Q: What does PBEsol give for CaTaNbCo3 (I4/mmm)?
A: The average volume per atom is 15.6 Å3/atom.

Task: estimate the HISS result for HfIrAg (Cmcm).
Answer: average volume per atom 17.6 Å3/atom